First-principles data

Experiment gives ZnTe (zincblende, F-43m) a static permittivity of 9.86 (infrared lattice spectra). DFT-PBE gives hexagonal ZnTe (P6_3mc, #186) (remark: doubtful) an ε(0) of 12.

DFT-PBE gives RuTiSr2O6 (P4/mmm, #123) (using the Ba2TiRuO6 cell parameters) a D(E) averaged from about 0.2 eV below to about 0.2 eV above E_F of 0.383 states/eV per atom and a largest single-site spin moment (m_max) of 0.175 μB.

DFT-PBEsol gives GaInN2 (Cm) (remark: doubtful) a CBM effective mass of 0.10 m_0.

DFT-PBEsol predicts that Ga2BP3 (Imm2) (+1.5% biaxial strain in the (001) plane) (remark: doubtful) has an ε(0) of 12.

PET-OMat-S (machine-learned potential) predicts that PdTiSi2 (Pmn2_1, #31) (-1.5% biaxial strain parallel to (001)) has a strain energy E_s of 5.150 meV atom⁻¹ and an average in-plane stress (tensile positive) of -3.875 GPa.

PET-OMat-S (machine-learned potential) predicts that MnFeB (Ima2, #46) has a B_0 of 166 GPa.

DFT-PBE predicts that an isolated sheet of VSSe has an E_vac − E_F of 5.2 eV.

DFT-PBE gives AlB2-type VB2 (ε = +1.6% along [1-100], all other strain components zero) a lowest ω_opt(Γ) (< 0 if imaginary) of 447.4 cm-1.

DFT-PBEsol gives CuPtCo (P3m1, #156) (using the CoNiCu cell parameters) a net magnetic moment μ of 0.6 μB/atom.

MACE-MPA-0 (machine-learned potential) predicts that Zr2HfBa3O9 (P4/mmm, #123) has a B_0 of 153 GPa.

In experiments on unstrained YbSe (Fm-3m), the optical gap is 1.5 eV (optical absorption). DFT-PBE predicts that rock-salt YbSe (+2% biaxial strain parallel to (001)) has a calculated band gap of 0.0 eV.

rev-vdW-DF2 predicts that GaBNP (P-6m2) has a cell volume per atom of 15 Å^3/atom.

revPBE predicts that Al2GaH9 (P-3m1, #164) (remark: doubtful) has a D(E) averaged from about 0.4 eV below to about 0.4 eV above E_F of 0.036 states/eV per atom.

DFT-PBE gives Pt2YSi2 (P4/nmm, #129) a D(E) averaged from about 0.2 eV below to about 0.2 eV above E_F of 0.494 states/eV per atom.

DFT-PBEsol predicts that Pb2STe (R-3m) (-0.5% biaxial strain in the (11-20) plane) has a cell volume per atom of 29 Å^3/atom.

MACE-MPA-0 (machine-learned potential) gives Ti2MoNi (P4/mmm) a B_0 of 138 GPa.

DFT-PBEsol predicts that Cu6RhIr (P-6m2, #187) (4 GPa) has a D(E) averaged from about 0.2 eV below to about 0.2 eV above E_F of 0.884 states/eV per atom.

revPBE gives SnMnAg2S4 (I-42m, #121) (+2% biaxial strain parallel to (001)) a net magnetic moment μ of 0.6 μB/atom.

HSE03 predicts that In4PAs3 (Cm, #8) has a calculated band gap of 0.2 eV.

SevenNet-l3i5 (machine-learned potential) gives MnS (P6_3/mmc, #194) ([1-100]–[0001] shear strain: +1.12%) a strain energy E_s of 0.189 meV atom⁻¹ and a σ_shear of 0.320 GPa.

DFT-PBE predicts that PtLi2H4 (I4/mmm, #139) has a directionally averaged hole effective mass (harmonic mean) of 1.255 m_0, a G_H of 16.06 GPa, an E_Hill of 40.94 GPa, an elastic tensor component C11 of 80.08 GPa and an elastic tensor component C12 of 6.84 GPa.

When MgSiN2 (Pna21) at ambient pressure is measured, the density is 3.12 g/cm³ (X-ray density, X-ray powder diffraction). DFT-PBE gives chalcopyrite MgSiN2 (I-42d) (at 2.5 GPa) a length of lattice vector a of 4.608 Å, a cell parameter along the c axis of 8.019 Å, a theoretical density of 3.137 g/cm^3 and a nearest-neighbor distance averaged over all atoms of 1.841 Å.

rigid-ion Morse (force field) predicts that ZnCu2SiO4 (P-3m1, #164) has a lowest ω_opt(Γ) (< 0 if imaginary) of -167.4 cm-1.

PET-MAD-S 1.6+D3(BJ) (machine-learned potential) gives LuYO3 (R3c, #161) (under uniaxial strain of +0.75% in the [11-20] direction) a strain energy E_s of 0.468 meV atom⁻¹ and a uniaxial stress (+ tensile, − compressive) of 1.448 GPa.